Calculated properties

compound	case	theory	remark	total barium spin population [electrons]	total hafnium spin population [electrons]	total oxygen spin population [electrons]	total tungsten spin population [electrons]
monoclinic hafnium oxide	Ba_Hf-W_Hf, defect charge +1, electron spin 1/2, point symmetry ~C1	DD-PBE0 on HSE06 geometries	a lower, rearranged state exists	0.02	-0.03	1.01	0.00